DFT results

BEEF-vdW on rescaled rev-vdW-DF2 geometries predicts that the Br_Si defect in the topmost plane of the Si-terminated (011) surface of IrSi (lattice parameters b < a < c, Br moves off the lattice site on relaxation) (remark: the same calculation in rev-vdW-DF2 missed its lab check on pure metals) has a substitution energy of Br for Si (Br referenced to gas-phase HBr minus ½ H$_{2}$, Si to solid Si) of 0.89 eV. RPBE ΔSCF on r2SCAN+rVV10 geometries predicts that a surface Ti atom (bonded to 6 Si, and to F and N of the adsorbate; 0.1 Å above the adsorbate-free surface's top heavy atom) beside reacted NF3 (split into N (on Si and Ti), F (on Si) and 2 × F (on Ti)) on bare C54-TiSi2(001) (coverage 0.64 per nm²) (remark: its lab check passed, but had no case like this; the thin slab distorts; the surface is metastable, as it has a lower form; other products may be lower) has a ΔBE(Ti 2p3/2) vs. the substrate peak of 1.22 eV.